Computed values

Compound	System	Method	Remark	Result
β-phase Si3N4 (0001) surface with areal densities of 6.0 OH/nm² and 6.0 NH/nm²	band of the bend of OH bonded to Si (one mode per cell) at the reacting site after the step O-H* + SiMe3(NMe2) → O-SiMe3* + HNMe2, A_cell = 1.5 nm²	PBEsol	not checked against measurements; the product may have lower forms; rough, from few k-points	in-plane IR intensity per cell (x + y) 36 km/mol
OH-terminated α-cristobalite SiO2(101) with 4.9 single Si-OH groups per nm²	band of the Hf-O stretch of OH bonded to Hf (mixed with the bend of OH bonded to Hf; one mode per cell) at the reacting site before the step O-HfCl(OH)2* + H2O → O-Hf(OH)3* + HCl (earlier: HfCl4 binds at O-H and loses Cl as HCl, then H2O replaces the grafted group's Cl with OH, releasing HCl (twice)), A_cell = 1.6 nm²	PBEsol	not checked against measurements	integrated IR absorption intensity per cell, polarised along the surface normal 3.9 km/mol
Ge(100)-(2×1), with one SH and one H on each dimer, and every SH on the same side of the row	band of the Mo-Cl stretch of Cl bonded to Mo (mixed with the skeletal bend at Mo bonded to Cl, two O and S; one mode per cell) at the reacting site after the step S-H* + MoO2Cl2 → S-MoO2Cl* + HCl, 1.3 nm² cell	rev-vdW-DF2	not checked against measurements; the product may have lower forms	integrated IR absorption intensity per cell, polarised along the surface normal 0.1 km/mol
Ru(0001) with 0.25 ML of O in hcp hollows, (2×2)	band of the symmetric C-H stretch of CH3 bonded to Pt (3 modes per cell) at the reacting site after the step Pt(MeCp)Me3 → C9H15Pt* + H* (Pt(MeCp)Me3 dissociates at a C-H bond of the ring's methyl), A_cell = 1.0 nm²	PBEsol	not checked against measurements; the product may have lower forms	integrated IR absorption intensity per cell, polarised along the surface normal 24 km/mol
Si(100)-(2×1), with one H on each dimer atom	band of the bend of SiH bonded to three Si (12 modes per cell) at the reacting site before the step Si-H* + Ru(EtCp)(dmpd) → Si-Ru(EtCp)* + Hdmpd (dmpd = 2,4-dimethylpentadienyl), 1.2 nm² cell	r2SCAN+rVV10	not checked against measurements	integrated IR absorption intensity per cell, polarised along the surface normal 1.2 km/mol
bare amorphous InGaZnO4	band of the Al-O stretch of O bonded to Al and two Zn (one mode per cell) at the reacting site after the step AlMe2* → AlMe* + Me* (earlier: AlMe3 monomer dissociates at its bond to Me), A_cell = 1.2 nm²	r2SCAN+rVV10	not checked against measurements; one small patch, and a learned potential made the glass; the product may have lower forms	integrated IR absorption intensity per cell, polarised along the surface normal 69 km/mol
adsorbate-free Mo(110)	band of the bend of SiH bonded to three Mo (the lower in wavenumber of 2 such; 2 modes per cell) at the reacting site after the step Si2H6 → SiH3* + SiH3*, A_cell = 1.1 nm²	r2SCAN+rVV10	not checked against measurements; the product may have lower forms	integrated IR absorption intensity per cell, polarised along the surface normal 0.1 km/mol
hydroxylated monoclinic HfO2(-111), with 2.3 terminal OH and 2.3 bridging OH per nm²	band of the antisymmetric deformation of CH3 bonded to C (mixed with the scissor of CH2 bonded to two C; 2 modes per cell) at the reacting site after the step O-H* + Si(nPr)Cl3 → O-Si(nPr)Cl2* + HCl, 1.3 nm² cell	r2SCAN+rVV10	not checked against measurements; the product may have lower forms	integrated IR absorption intensity per cell, polarised along the surface normal 0.8 km/mol